DFT results

interface of Al$_x$Ga$_{1-x}$Sb (x = 0.625) with In$_x$Ga$_{1-x}$As (x = 0.875), coherently strained to (001)-oriented In$_{0.875}$Ga$_{0.125}$As by HSE06 + spin-orbit coupling -> conduction band lineup (In$_{0.875}$Ga$_{0.125}$As measured from Al$_{0.625}$Ga$_{0.375}$Sb) -1.29 eV, valence band lineup (Al$_{0.625}$Ga$_{0.375}$Sb measured from In$_{0.875}$Ga$_{0.125}$As) 0.438 eV, calculated energy gap of Al$_{0.625}$Ga$_{0.375}$Sb 1.19 eV, calculated energy gap of In$_{0.875}$Ga$_{0.125}$As 0.341 eV
In0.8125Ga0.1875As0.875P0.125/In0.6875Al0.3125As0.5P0.5 on InP(001) by HSE06 + spin-orbit coupling -> conduction band lineup (In$_{0.6875}$Al$_{0.3125}$As$_{0.5}$P$_{0.5}$ measured from In$_{0.8125}$Ga$_{0.1875}$As$_{0.875}$P$_{0.125}$) 0.560 eV, valence band lineup (In$_{0.8125}$Ga$_{0.1875}$As$_{0.875}$P$_{0.125}$ measured from In$_{0.6875}$Al$_{0.3125}$As$_{0.5}$P$_{0.5}$) 0.351 eV, calculated energy gap of In$_{0.8125}$Ga$_{0.1875}$As$_{0.875}$P$_{0.125}$ 0.542 eV, calculated energy gap of In$_{0.6875}$Al$_{0.3125}$As$_{0.5}$P$_{0.5}$ 1.45 eV
interface of In$_{0.75}$Ga$_{0.25}$As$_{0.5}$Sb$_{0.5}$ with In$_{0.0625}$Al$_{0.3125}$Ga$_{0.625}$Sb, coherently strained to (001)-oriented InAs by HSE06 + spin-orbit coupling -> conduction band lineup (In$_{0.0625}$Al$_{0.3125}$Ga$_{0.625}$Sb measured from In$_{0.75}$Ga$_{0.25}$As$_{0.5}$Sb$_{0.5}$) 0.877 eV, valence band lineup (In$_{0.75}$Ga$_{0.25}$As$_{0.5}$Sb$_{0.5}$ measured from In$_{0.0625}$Al$_{0.3125}$Ga$_{0.625}$Sb) -0.0716 eV, calculated energy gap of In$_{0.75}$Ga$_{0.25}$As$_{0.5}$Sb$_{0.5}$ 0.156 eV, calculated energy gap of In$_{0.0625}$Al$_{0.3125}$Ga$_{0.625}$Sb 0.961 eV
interface of Zn$_x$Cd$_{1-x}$Se (x = 0.125) with Zn$_{0.3125}$Cd$_{0.6875}$S$_{0.6875}$Se$_{0.1875}$Te$_{0.125}$, coherently strained to (001)-oriented Zn$_{0.25}$Cd$_{0.75}$Se by HSE06 + spin-orbit coupling -> conduction band lineup (Zn$_{0.3125}$Cd$_{0.6875}$S$_{0.6875}$Se$_{0.1875}$Te$_{0.125}$ measured from Zn$_{0.125}$Cd$_{0.875}$Se) 0.217 eV, valence band lineup (Zn$_{0.125}$Cd$_{0.875}$Se measured from Zn$_{0.3125}$Cd$_{0.6875}$S$_{0.6875}$Se$_{0.1875}$Te$_{0.125}$) -0.00851 eV, calculated energy gap of Zn$_{0.125}$Cd$_{0.875}$Se 1.44 eV, calculated energy gap of Zn$_{0.3125}$Cd$_{0.6875}$S$_{0.6875}$Se$_{0.1875}$Te$_{0.125}$ 1.64 eV
interface of In$_{0.5625}$Ga$_{0.4375}$As$_{0.1875}$P$_{0.8125}$ with In$_{0.4375}$Al$_{0.3125}$Ga$_{0.25}$As, coherently strained to (001)-oriented InP by HSE06 + spin-orbit coupling -> conduction band lineup (In$_{0.4375}$Al$_{0.3125}$Ga$_{0.25}$As measured from In$_{0.5625}$Ga$_{0.4375}$As$_{0.1875}$P$_{0.8125}$) -0.0445 eV, valence band lineup (In$_{0.5625}$Ga$_{0.4375}$As$_{0.1875}$P$_{0.8125}$ measured from In$_{0.4375}$Al$_{0.3125}$Ga$_{0.25}$As) -0.0758 eV, calculated energy gap of In$_{0.5625}$Ga$_{0.4375}$As$_{0.1875}$P$_{0.8125}$ 1.21 eV, calculated energy gap of In$_{0.4375}$Al$_{0.3125}$Ga$_{0.25}$As 1.09 eV
interface of In$_x$Ga$_{1-x}$Sb (x = 0.375) with InAs$_{1-x}$Sb$_x$ (x = 0.375), coherently strained to (001)-oriented InAs$_{0.625}$Sb$_{0.375}$ by HSE06 + spin-orbit coupling (remark: a layer has next to no gap) -> conduction band lineup (InAs$_{0.625}$Sb$_{0.375}$ measured from In$_{0.375}$Ga$_{0.625}$Sb) -0.533 eV, valence band lineup (In$_{0.375}$Ga$_{0.625}$Sb measured from InAs$_{0.625}$Sb$_{0.375}$) 0.277 eV, calculated energy gap of In$_{0.375}$Ga$_{0.625}$Sb 0.261 eV, calculated energy gap of InAs$_{0.625}$Sb$_{0.375}$ 0.00490 eV
interface of In$_x$Ga$_{1-x}$As (x = 0.125) with Al$_{0.0625}$Ga$_{0.9375}$As$_{0.4375}$P$_{0.5625}$, coherently strained to (001)-oriented GaAs by HSE06 + spin-orbit coupling -> conduction band lineup (Al$_{0.0625}$Ga$_{0.9375}$As$_{0.4375}$P$_{0.5625}$ measured from In$_{0.125}$Ga$_{0.875}$As) 0.383 eV, valence band lineup (In$_{0.125}$Ga$_{0.875}$As measured from Al$_{0.0625}$Ga$_{0.9375}$As$_{0.4375}$P$_{0.5625}$) 0.255 eV, calculated energy gap of In$_{0.125}$Ga$_{0.875}$As 1.09 eV, calculated energy gap of Al$_{0.0625}$Ga$_{0.9375}$As$_{0.4375}$P$_{0.5625}$ 1.73 eV
interface of Zn$_x$Cd$_{1-x}$Se (x = 0.375) with Zn$_{0.25}$Cd$_{0.4375}$Mg$_{0.3125}$Se$_{0.875}$Te$_{0.125}$, coherently strained to (001)-oriented InP by HSE06 + spin-orbit coupling -> conduction band lineup (Zn$_{0.25}$Cd$_{0.4375}$Mg$_{0.3125}$Se$_{0.875}$Te$_{0.125}$ measured from Zn$_{0.375}$Cd$_{0.625}$Se) 0.328 eV, valence band lineup (Zn$_{0.375}$Cd$_{0.625}$Se measured from Zn$_{0.25}$Cd$_{0.4375}$Mg$_{0.3125}$Se$_{0.875}$Te$_{0.125}$) -0.0577 eV, calculated energy gap of Zn$_{0.375}$Cd$_{0.625}$Se 1.62 eV, calculated energy gap of Zn$_{0.25}$Cd$_{0.4375}$Mg$_{0.3125}$Se$_{0.875}$Te$_{0.125}$ 1.89 eV
interface of Cd$_x$Zn$_{1-x}$O (x = 0.1875) with Cd$_x$Zn$_{1-x}$O (x = 0.25), coherently strained to (10$\bar{1}$0)-oriented Cd$_{0.1875}$Zn$_{0.8125}$O by HSE06 + spin-orbit coupling -> conduction band lineup (Cd$_{0.25}$Zn$_{0.75}$O measured from Cd$_{0.1875}$Zn$_{0.8125}$O) -0.0995 eV, calculated energy gap of Cd$_{0.1875}$Zn$_{0.8125}$O 1.95 eV, calculated energy gap of Cd$_{0.25}$Zn$_{0.75}$O 1.92 eV
interface of Si$_{1-x}$Ge$_x$ (x = 0.28125) with Ge, coherently strained to (001)-oriented Si$_{0.25}$Ge$_{0.75}$ by HSE06 + spin-orbit coupling -> conduction band lineup (Ge measured from Si$_{0.71875}$Ge$_{0.28125}$) 0.498 eV, valence band lineup (Si$_{0.71875}$Ge$_{0.28125}$ measured from Ge) -0.520 eV, calculated energy gap of Si$_{0.71875}$Ge$_{0.28125}$ 0.725 eV, calculated energy gap of Ge 0.704 eV
interface of AlAs with GaP, coherently strained to (001)-oriented GaAs$_{0.875}$P$_{0.125}$ by HSE06 + spin-orbit coupling -> conduction band lineup (GaP measured from AlAs) -0.0138 eV, valence band lineup (AlAs measured from GaP) -0.236 eV, calculated energy gap of AlAs 1.93 eV, calculated energy gap of GaP 1.68 eV
PbHfO3/SrHfO3 on PbHfO3(001) by a dielectric-dependent hybrid + spin-orbit coupling (remark: this method failed a lab check: barrier for electrons) -> conduction band lineup (SrHfO$_3$ measured from PbHfO$_3$) 1.68 eV
MgTe/Cd0.75Mg0.25Te on CdTe(110) by HSE06 + spin-orbit coupling -> conduction band lineup (Cd$_{0.75}$Mg$_{0.25}$Te measured from MgTe) -0.744 eV, valence band lineup (MgTe measured from Cd$_{0.75}$Mg$_{0.25}$Te) -0.512 eV, calculated energy gap of MgTe 2.89 eV, calculated energy gap of Cd$_{0.75}$Mg$_{0.25}$Te 1.64 eV
GaAs/In0.1875Al0.25Ga0.5625As0.4375P0.5625 on GaAs(001) by HSE06 + spin-orbit coupling -> conduction band lineup (In$_{0.1875}$Al$_{0.25}$Ga$_{0.5625}$As$_{0.4375}$P$_{0.5625}$ measured from GaAs) 0.282 eV, valence band lineup (GaAs measured from In$_{0.1875}$Al$_{0.25}$Ga$_{0.5625}$As$_{0.4375}$P$_{0.5625}$) 0.343 eV, calculated energy gap of GaAs 1.30 eV, calculated energy gap of In$_{0.1875}$Al$_{0.25}$Ga$_{0.5625}$As$_{0.4375}$P$_{0.5625}$ 1.93 eV
interface of Si with Si$_{1-x}$Ge$_x$ (x = 0.75), coherently strained to (001)-oriented Si$_{0.6875}$Ge$_{0.3125}$ by HSE06 + spin-orbit coupling -> conduction band lineup (Si$_{0.25}$Ge$_{0.75}$ measured from Si) 0.468 eV, valence band lineup (Si measured from Si$_{0.25}$Ge$_{0.75}$) -0.627 eV, calculated energy gap of Si 0.918 eV, calculated energy gap of Si$_{0.25}$Ge$_{0.75}$ 0.759 eV
interface of Al$_x$Ga$_{1-x}$N (x = 0.1875) with In$_x$Al$_{1-x}$N (x = 0.0625), coherently strained to (10$\bar{1}$0)-oriented In$_{0.125}$Al$_{0.875}$N by HSE06 + spin-orbit coupling -> conduction band lineup (In$_{0.0625}$Al$_{0.9375}$N measured from Al$_{0.1875}$Ga$_{0.8125}$N) 0.612 eV, calculated energy gap of Al$_{0.1875}$Ga$_{0.8125}$N 3.72 eV, calculated energy gap of In$_{0.0625}$Al$_{0.9375}$N 4.80 eV
Ge0.875Sn0.125/Si0.90625Sn0.09375 on Ge(001) by HSE06 + spin-orbit coupling -> conduction band lineup (Si$_{0.90625}$Sn$_{0.09375}$ measured from Ge$_{0.875}$Sn$_{0.125}$) -0.500 eV, valence band lineup (Ge$_{0.875}$Sn$_{0.125}$ measured from Si$_{0.90625}$Sn$_{0.09375}$) 0.678 eV
ZnSe/Cd0.6875Mg0.3125S0.9375Se0.0625 on ZnSe(001) by HSE06 + spin-orbit coupling -> conduction band lineup (Cd$_{0.6875}$Mg$_{0.3125}$S$_{0.9375}$Se$_{0.0625}$ measured from ZnSe) -0.472 eV, valence band lineup (ZnSe measured from Cd$_{0.6875}$Mg$_{0.3125}$S$_{0.9375}$Se$_{0.0625}$) 0.729 eV, calculated energy gap of ZnSe 2.32 eV, calculated energy gap of Cd$_{0.6875}$Mg$_{0.3125}$S$_{0.9375}$Se$_{0.0625}$ 2.58 eV
interface of In$_x$Ga$_{1-x}$P (x = 0.5) with In$_{0.1875}$Al$_{0.25}$Ga$_{0.5625}$As$_{0.25}$P$_{0.75}$, coherently strained to (001)-oriented GaAs by HSE06 + spin-orbit coupling -> conduction band lineup (In$_{0.1875}$Al$_{0.25}$Ga$_{0.5625}$As$_{0.25}$P$_{0.75}$ measured from In$_{0.5}$Ga$_{0.5}$P) 0.0372 eV, valence band lineup (In$_{0.5}$Ga$_{0.5}$P measured from In$_{0.1875}$Al$_{0.25}$Ga$_{0.5625}$As$_{0.25}$P$_{0.75}$) -0.0617 eV, calculated energy gap of In$_{0.5}$Ga$_{0.5}$P 1.94 eV, calculated energy gap of In$_{0.1875}$Al$_{0.25}$Ga$_{0.5625}$As$_{0.25}$P$_{0.75}$ 1.92 eV
interface of InAs$_{0.1875}$P$_{0.6875}$Sb$_{0.125}$ with In$_{0.875}$Ga$_{0.125}$As$_{0.3125}$Sb$_{0.6875}$, coherently strained to (110)-oriented GaSb by HSE06 + spin-orbit coupling -> conduction band lineup (In$_{0.875}$Ga$_{0.125}$As$_{0.3125}$Sb$_{0.6875}$ measured from InAs$_{0.1875}$P$_{0.6875}$Sb$_{0.125}$) 0.265 eV, valence band lineup (InAs$_{0.1875}$P$_{0.6875}$Sb$_{0.125}$ measured from In$_{0.875}$Ga$_{0.125}$As$_{0.3125}$Sb$_{0.6875}$) -0.696 eV, calculated energy gap of InAs$_{0.1875}$P$_{0.6875}$Sb$_{0.125}$ 0.525 eV, calculated energy gap of In$_{0.875}$Ga$_{0.125}$As$_{0.3125}$Sb$_{0.6875}$ 0.0939 eV
interface of In$_x$Ga$_{1-x}$As (x = 0.125) with In$_{0.5625}$Al$_{0.25}$Ga$_{0.1875}$As$_{0.1875}$P$_{0.8125}$, coherently strained to (001)-oriented GaAs by HSE06 + spin-orbit coupling -> conduction band lineup (In$_{0.5625}$Al$_{0.25}$Ga$_{0.1875}$As$_{0.1875}$P$_{0.8125}$ measured from In$_{0.125}$Ga$_{0.875}$As) 0.343 eV, valence band lineup (In$_{0.125}$Ga$_{0.875}$As measured from In$_{0.5625}$Al$_{0.25}$Ga$_{0.1875}$As$_{0.1875}$P$_{0.8125}$) 0.500 eV, calculated energy gap of In$_{0.125}$Ga$_{0.875}$As 1.09 eV, calculated energy gap of In$_{0.5625}$Al$_{0.25}$Ga$_{0.1875}$As$_{0.1875}$P$_{0.8125}$ 1.93 eV
In0.5625Al0.4375As0.3125P0.6875/In0.625Ga0.375As on InP(001) by HSE06 + spin-orbit coupling -> conduction band lineup (In$_{0.625}$Ga$_{0.375}$As measured from In$_{0.5625}$Al$_{0.4375}$As$_{0.3125}$P$_{0.6875}$) -0.804 eV, valence band lineup (In$_{0.5625}$Al$_{0.4375}$As$_{0.3125}$P$_{0.6875}$ measured from In$_{0.625}$Ga$_{0.375}$As) -0.461 eV, calculated energy gap of In$_{0.5625}$Al$_{0.4375}$As$_{0.3125}$P$_{0.6875}$ 1.80 eV, calculated energy gap of In$_{0.625}$Ga$_{0.375}$As 0.536 eV
interface of Al$_x$Ga$_{1-x}$N (x = 0.625) with In$_x$Ga$_{1-x}$N (x = 0.125), coherently strained to (0001)-oriented GaN by HSE06 + spin-orbit coupling -> conduction band lineup (In$_{0.125}$Ga$_{0.875}$N measured from Al$_{0.625}$Ga$_{0.375}$N) -1.06 eV, calculated energy gap of Al$_{0.625}$Ga$_{0.375}$N 4.31 eV, calculated energy gap of In$_{0.125}$Ga$_{0.875}$N 2.75 eV
interface of Zn$_{0.75}$Cd$_{0.25}$S$_{0.5}$Te$_{0.5}$ with Hg$_{0.5}$Zn$_{0.5}$S$_{0.3125}$Se$_{0.6875}$, coherently strained to (110)-oriented ZnSe by HSE06 + spin-orbit coupling -> conduction band lineup (Hg$_{0.5}$Zn$_{0.5}$S$_{0.3125}$Se$_{0.6875}$ measured from Zn$_{0.75}$Cd$_{0.25}$S$_{0.5}$Te$_{0.5}$) -1.05 eV, valence band lineup (Zn$_{0.75}$Cd$_{0.25}$S$_{0.5}$Te$_{0.5}$ measured from Hg$_{0.5}$Zn$_{0.5}$S$_{0.3125}$Se$_{0.6875}$) 0.162 eV, calculated energy gap of Zn$_{0.75}$Cd$_{0.25}$S$_{0.5}$Te$_{0.5}$ 1.89 eV, calculated energy gap of Hg$_{0.5}$Zn$_{0.5}$S$_{0.3125}$Se$_{0.6875}$ 1.01 eV
interface of K$_x$Na$_{1-x}$NbO$_3$ (x = 0.5) with SrTiO$_3$, coherently strained to (001)-oriented SrTiO$_3$ by a dielectric-dependent hybrid + spin-orbit coupling (remark: this method failed a lab check: barrier for electrons) -> conduction band lineup (SrTiO$_3$ measured from K$_{0.5}$Na$_{0.5}$NbO$_3$) 0.629 eV
CdS0.375Se0.625/In0.8125Al0.1875As on Zn0.0625Cd0.9375Se(110) by HSE06 + spin-orbit coupling (remark: this method failed a lab check: barrier for electrons) -> conduction band lineup (In$_{0.8125}$Al$_{0.1875}$As measured from CdS$_{0.375}$Se$_{0.625}$) -0.0764 eV
interface of AlAs$_{1-x}$P$_x$ (x = 0.6875) with AlP, coherently strained to (110)-oriented AlAs$_{0.125}$P$_{0.875}$ by HSE06 + spin-orbit coupling -> conduction band lineup (AlP measured from AlAs$_{0.3125}$P$_{0.6875}$) -0.0464 eV, valence band lineup (AlAs$_{0.3125}$P$_{0.6875}$ measured from AlP) 0.252 eV, calculated energy gap of AlAs$_{0.3125}$P$_{0.6875}$ 2.02 eV, calculated energy gap of AlP 2.23 eV
interface of AlAs with GaP, coherently strained to (110)-oriented GaAs$_{0.375}$P$_{0.625}$ by HSE06 + spin-orbit coupling -> conduction band lineup (GaP measured from AlAs) 0.482 eV, valence band lineup (AlAs measured from GaP) 0.0515 eV, calculated energy gap of AlAs 1.60 eV, calculated energy gap of GaP 2.13 eV
interface of GaAs$_{1-x}$Sb$_x$ (x = 0.625) with Al$_{0.5}$Ga$_{0.5}$As$_{0.4375}$Sb$_{0.5625}$, coherently strained to (001)-oriented InP by HSE06 + spin-orbit coupling -> conduction band lineup (Al$_{0.5}$Ga$_{0.5}$As$_{0.4375}$Sb$_{0.5625}$ measured from GaAs$_{0.375}$Sb$_{0.625}$) 0.446 eV, valence band lineup (GaAs$_{0.375}$Sb$_{0.625}$ measured from Al$_{0.5}$Ga$_{0.5}$As$_{0.4375}$Sb$_{0.5625}$) 0.294 eV, calculated energy gap of GaAs$_{0.375}$Sb$_{0.625}$ 0.648 eV, calculated energy gap of Al$_{0.5}$Ga$_{0.5}$As$_{0.4375}$Sb$_{0.5625}$ 1.39 eV
interface of β-Al$_{0.75}$In$_{0.5}$Ga$_{0.75}$O$_3$ with β-(Al$_x$Ga$_{1-x}$)$_2$O$_3$ (x = 0.75), coherently strained to (010)-oriented β-Al$_{0.5}$Ga$_{1.5}$O$_3$ by a dielectric-dependent hybrid + spin-orbit coupling -> conduction band lineup (β-Al$_{1.5}$Ga$_{0.5}$O$_3$ measured from β-Al$_{0.75}$In$_{0.5}$Ga$_{0.75}$O$_3$) 1.63 eV, calculated energy gap of β-Al$_{0.75}$In$_{0.5}$Ga$_{0.75}$O$_3$ 4.94 eV, calculated energy gap of β-Al$_{1.5}$Ga$_{0.5}$O$_3$ 6.78 eV
In0.125Al0.875N/Al0.75Ga0.25N on AlN(0001) by HSE06 + spin-orbit coupling -> conduction band lineup (Al$_{0.75}$Ga$_{0.25}$N measured from In$_{0.125}$Al$_{0.875}$N) 0.367 eV, calculated energy gap of In$_{0.125}$Al$_{0.875}$N 4.46 eV, calculated energy gap of Al$_{0.75}$Ga$_{0.25}$N 5.04 eV
interface of In$_{0.1875}$Al$_{0.125}$Ga$_{0.6875}$As with Al$_x$Ga$_{1-x}$As (x = 0.25), coherently strained to (001)-oriented GaAs by HSE06 + spin-orbit coupling -> conduction band lineup (Al$_{0.25}$Ga$_{0.75}$As measured from In$_{0.1875}$Al$_{0.125}$Ga$_{0.6875}$As) 0.236 eV, valence band lineup (In$_{0.1875}$Al$_{0.125}$Ga$_{0.6875}$As measured from Al$_{0.25}$Ga$_{0.75}$As) 0.158 eV, calculated energy gap of In$_{0.1875}$Al$_{0.125}$Ga$_{0.6875}$As 1.23 eV, calculated energy gap of Al$_{0.25}$Ga$_{0.75}$As 1.62 eV